First-principles data

crystal	system	functional	remark	result
gas-phase reaction AuMe3(NH3) → AuMe3 + NH3	-	r2SCAN-D4//PBE0-D3(BJ)	this method missed its lab check	BDE at 298 K 112.2 kJ mol⁻¹
gas-phase reaction BF(OH)2 → BF(OH) + OH	-	PBE0-D3(BJ)	not checked against measurements	BDE at 298 K 602.2 kJ mol⁻¹; entropy change of the reaction at 298 K and 1 bar 163 J/(mol K)
gas-phase reaction Al(NMe2)(OH)2 → Al(OH)2 + NMe2	-	PBE0-D3(BJ)	not checked against measurements	BDE at 298 K 363.1 kJ mol⁻¹; entropy change of the reaction at 298 K and 1 bar 179 J/(mol K)
gas-phase reaction Ta(vinyl)F4 → TaF4 + vinyl	-	ωB97M-V//PBE0-D3(BJ)	not checked against measurements	BDE at 298 K 323.0 kJ mol⁻¹; Gibbs free energy change of the reaction at 298 K and 1 bar 271 kJ mol⁻¹; Gibbs free energy change of the reaction at 500 K and 1 bar 234 kJ mol⁻¹; Gibbs free energy change of the reaction at 700 K and 1 bar 198 kJ mol⁻¹
the gas-phase reaction InF3(thf) → InF3 + THF	thf: tetrahydrofuran	CCSD(T)//PBE0-D3(BJ)	-	BDE at 298 K 130.7 kJ mol⁻¹
gas-phase reaction PMe2(NMe2) → PMe2 + NMe2	-	ωB97M-V//PBE0-D3(BJ)	not checked against measurements	BDE at 298 K 295.2 kJ mol⁻¹; Gibbs free energy change of the reaction at 298 K and 1 bar 239 kJ mol⁻¹; Gibbs free energy change of the reaction at 500 K and 1 bar 202 kJ mol⁻¹; Gibbs free energy change of the reaction at 700 K and 1 bar 165 kJ mol⁻¹
the gas-phase reaction TaCl2(NH2)3 → TaCl(NH2)3 + Cl	-	ωB97M-V//PBE0-D3(BJ)	-	BDE at 298 K 410.7 kJ mol⁻¹; Gibbs free energy change of the reaction at 298 K and 1 bar 364 kJ mol⁻¹; Gibbs free energy change of the reaction at 500 K and 1 bar 333 kJ mol⁻¹; Gibbs free energy change of the reaction at 700 K and 1 bar 302 kJ mol⁻¹
the gas-phase reaction Ba(OiPr)2 → Ba(OiPr) + OiPr	-	ωB97M(2)//PBE0-D3(BJ)	not checked against measurements	BDE at 298 K 386.9 kJ mol⁻¹
the gas-phase reaction TaCl(OH)4 → Ta(OH)4 + Cl	-	CCSD(T)//PBE0-D3(BJ)	-	BDE at 298 K 434.9 kJ mol⁻¹
gas-phase reaction BI → B + I	-	PBE0-D3(BJ)	not checked against measurements	BDE at 298 K 334.2 kJ mol⁻¹; entropy change of the reaction at 298 K and 1 bar 101 J/(mol K)
gas-phase reaction Ga(tfac) → Ga + tfac	tfac: trifluoroacetylacetonato	ωB97M(2)//PBE0-D3(BJ)	not checked against measurements	BDE at 298 K 431.0 kJ mol⁻¹
gas-phase reaction SiMe3(SiCl3) → SiMe3 + SiCl3	-	ωB97M-V//PBE0-D3(BJ)	-	BDE at 298 K 354.7 kJ mol⁻¹; Gibbs free energy change of the reaction at 298 K and 1 bar 300 kJ mol⁻¹; Gibbs free energy change of the reaction at 500 K and 1 bar 261 kJ mol⁻¹; Gibbs free energy change of the reaction at 700 K and 1 bar 222 kJ mol⁻¹
the gas-phase reaction Ir(thd)(chd) → Ir(chd) + thd	chd: 1,3-cyclohexadiene, thd: 2,2,6,6-tetramethyl-3,5-heptanedionato	ωB97M-V//PBE0-D3(BJ)	not checked against measurements	BDE at 298 K 513.0 kJ mol⁻¹; Gibbs free energy change of the reaction at 298 K and 1 bar 442 kJ mol⁻¹; Gibbs free energy change of the reaction at 500 K and 1 bar 391 kJ mol⁻¹; Gibbs free energy change of the reaction at 700 K and 1 bar 341 kJ mol⁻¹
gas-phase reaction Ti(NMe2)4(NCMe) → Ti(NMe2)4 + MeCN	NCMe: acetonitrile	CCSD(T)//PBE0-D3(BJ)	not checked against measurements; a ligand is only loosely held	BDE at 298 K 20.6 kJ mol⁻¹
gas-phase reaction ZnMe(CH2tBu) → ZnMe + CH2tBu	-	PBE0-D3(BJ)	the same calculation in ωB97M-V missed its lab check	BDE at 298 K 279.7 kJ mol⁻¹; entropy change of the reaction at 298 K and 1 bar 169 J/(mol K)
gas-phase reaction Te(OEt)2 → Te(OEt) + OEt	-	CCSD(T)//PBE0-D3(BJ)	not checked against measurements	BDE at 298 K 243.4 kJ mol⁻¹
the gas-phase reaction InMeCl2 → InCl2 + Me	-	CCSD(T)//PBE0-D3(BJ)	not checked against measurements	BDE at 298 K 263.1 kJ mol⁻¹
gas-phase reaction ScCl3(OH2) → ScCl3 + H2O	-	CCSD(T)//PBE0-D3(BJ)	not checked against measurements	BDE at 298 K 126.3 kJ mol⁻¹
the gas-phase reaction Bi(tBu)3 → Bi(tBu)2 + tBu	-	PBE0-D3(BJ)	not checked against measurements	BDE at 298 K 156.3 kJ mol⁻¹; entropy change of the reaction at 298 K and 1 bar 221 J/(mol K)
gas-phase reaction PH2I → PH2 + I	-	CCSD(T)//PBE0-D3(BJ)	-	BDE at 298 K 205.0 kJ mol⁻¹
gas-phase reaction AlMeCl2(AsH3) → AlMeCl2 + AsH3	-	ωB97M-V//PBE0-D3(BJ)	this method missed its lab check	BDE at 298 K 44.2 kJ mol⁻¹; Gibbs free energy change of the reaction at 298 K and 1 bar 4 kJ mol⁻¹; Gibbs free energy change of the reaction at 500 K and 1 bar -25 kJ mol⁻¹; Gibbs free energy change of the reaction at 700 K and 1 bar -53 kJ mol⁻¹
the gas-phase reaction InMe3(NMe3) → InMe3 + NMe3	-	r2SCAN-D4//PBE0-D3(BJ)	this method missed its lab check	BDE at 298 K 79.2 kJ mol⁻¹
gas-phase reaction Nb(NtBu)I3 → Nb(NtBu)I2 + I	-	ωB97M(2)//PBE0-D3(BJ)	not checked against measurements	BDE at 298 K 314.6 kJ mol⁻¹
gas-phase reaction ZnMePh → ZnMe + Ph	-	CCSD(T)//PBE0-D3(BJ)	not checked against measurements	BDE at 298 K 361.6 kJ mol⁻¹
gas-phase reaction Hf(NiPr2)(OMe)3 → Hf(OMe)3 + NiPr2	-	r2SCAN-D4//PBE0-D3(BJ)	not checked against measurements	BDE at 298 K 346.8 kJ mol⁻¹
gas-phase reaction Zr(NH2)3(NMe2) → Zr(NH2)3 + NMe2	-	PBE0-D3(BJ)	not checked against measurements	BDE at 298 K 346.1 kJ mol⁻¹; entropy change of the reaction at 298 K and 1 bar 170 J/(mol K)
gas-phase reaction Sr(guan)2 → Sr(guan) + guan	guan: N,N'-diisopropyl-2-dimethylamidoguanidinato	PBE0-D3(BJ)	not checked against measurements	BDE at 298 K 378.7 kJ mol⁻¹; entropy change of the reaction at 298 K and 1 bar 218 J/(mol K)
the gas-phase reaction IrCp(CO)(CNMe) → IrCp(CNMe) + CO	CNMe: methyl isocyanide	CCSD(T)//PBE0-D3(BJ)	not checked against measurements; a ground state's spin is unsure	BDE at 298 K 289.0 kJ mol⁻¹
gas-phase reaction Pt(vtms)(CO)3 → Pt(vtms)(CO)2 + CO	vtms: vinyltrimethylsilane	PBE0-D3(BJ)	not checked against measurements	BDE at 298 K 20.6 kJ mol⁻¹; entropy change of the reaction at 298 K and 1 bar 143 J/(mol K)
gas-phase reaction AuMe(thf) → AuMe + THF	thf: tetrahydrofuran	ωB97M-V//PBE0-D3(BJ)	this method missed its lab check	BDE at 298 K 86.5 kJ mol⁻¹; Gibbs free energy change of the reaction at 298 K and 1 bar 43 kJ mol⁻¹; Gibbs free energy change of the reaction at 500 K and 1 bar 12 kJ mol⁻¹; Gibbs free energy change of the reaction at 700 K and 1 bar -19 kJ mol⁻¹
gas-phase reaction SnMe3 → SnMe2 + Me	-	CCSD(T)//PBE0-D3(BJ)	-	BDE at 298 K 159.8 kJ mol⁻¹
gas-phase reaction PtI2 → PtI + I	-	CCSD(T)//PBE0-D3(BJ)	not checked against measurements; spin-orbit coupling is treated only roughly; a large T1 diagnostic; the program warned about an electronic state	BDE at 298 K 221.3 kJ mol⁻¹